{"formula": "rhombohedral Na2ScO6I", "sg": "#148", "xc": "HISS", "calculated direct gap E_g,dir [eV]": 5.334}